Calculated properties

compound & symmetry & case & method & remark & result \\
\hline
Ti(CH$_{3}$)Cl$_{3}$* → Ti(CH$_{2}$)Cl$_{3}$* + H* on Si-terminated C54-TiSi$_{2}$(111) (8.8 preadsorbed Si/nm²) & - & in-plane cell area 1.36 nm² & rev-vdW-DF2 & this method missed its lab check on clean surfaces' barriers; the clean surface was searched harder than the layer; only an estimate, as no saddle converged & ΔE$_{TS}$ relative to the clean surface (gas-phase reference for both) 0.52 eV \\
diffusion of the pair of substitutional W and a vacancy on Al sites in bulk θ-CuAl2 & - & - & RPBE & not checked against measurements & migration activation energy 1.06 eV \\
gas-phase protolysis Rh(hfac)(CO)2 + (CH3)2NNH2 → Rh(CH3N(CH3)NH)(CO)2 + Hhfac & - & Hhfac: hexafluoroacetylacetone (enol), hfac: hexafluoroacetylacetonate & PW6B95-D3(BJ) on a saddle from the learned potential OrbMol-v2 & not checked against measurements; DFT didn't confirm this saddle & saddle-point electronic energy relative to the reactant asymptote on the singlet PES (step 2 of 2) 19.3 kJ/mol \\
WSi$_{2}$ (tungsten silicide) & I4/mmm & 0.2 at.% Si-rich & PBEsol + dilute-defect thermodynamics & the same calculation in r2SCAN missed its lab check on diffusion in compounds; a lower path may exist; may not be converged with the cell's size & effective activation energy for diffusion along c via the Si antisite-vacancy pair at 300 °C (formation + migration) 7.26 eV; effective activation energy for diffusion along c via the W antisite-vacancy pair at 300 °C (formation + migration) 12.31 eV; Q$_{eff}$ for c-axis diffusion via divacancies at 300 °C, E$_{f}$ + E$_{m}$ 8.11 eV; Q$_{eff}$ (W interstitial, ∥ c, 300 °C), formation plus migration 14.16 eV \\
bare NiAl(110) & - & ordered monolayer of the phosphonic acid C4H11O3P (R-PO(OH)2 → RPO3* + H2, R = butyl), 3.46 molecules per nm², 2 per cell & r2SCAN+rVV10 on rev-vdW-DF2 geometries & not checked against measurements & substrate work function before coating 4.88 eV \\
m-ZrO$_{2}$(001) with a bridging OH density of 7.5 nm⁻² & - & etch step *Zr + *OH + HCl(g) + H2O(g) → *Zr-Cl + H2O(g) + H2O(g) (HCl turning OH into H2O, with H2O as the proton's relay), simulation cell of 1.07 nm² & r2SCAN+rVV10 & - & equilibrium length of the product's new Zr-Cl bond 2.55 Å \\
In-Zn-O in the amorphous phase (In:Zn at. ratio 1:2) & - & O atom (of a hydroxyl; neighbours Zn at 2.05 Å (which has 4 O), Zn at 2.10 Å (5 O), In at 2.30 Å (6 O); H at 0.969 Å; 0.97 Å from the defect) at interstitial H (charge +1; as a hydroxyl; nearest metals Zn at 2.4 Å, Zn at 2.5 Å, Zn at 2.6 Å, Zn at 2.7 Å and In at 2.7 Å) & DFT (r2SCAN) & not checked against measurements; a learned potential made the glass; without the cell's charged background, about 0.2 eV higher per unit of positive charge; with the core hole its sign may differ & O 1s binding energy shift in the initial-state approximation, relative to the O mean in the pristine film 1.20 eV; initial-state O 1s core-level shift (CLS) from the same atom's binding energy in the pristine structure 1.69 eV \\
aq. reaction producing SiH$_{2}$F(OH) + H$_{2}$ from HF + SiH$_{3}$(OH) & - & 1 molar in pure water, molecules treated as undissociated, explicit solvent omitted & DLPNO-CCSD(T)/CBS//B3LYP-D4 plus ωB97M-V/SMD solvation & checked against only a few measurements; the continuum hydrates HF too weakly & free energy of reaction ΔG$_{r}$ (T = 25 °C) -117.4 kJ/mol \\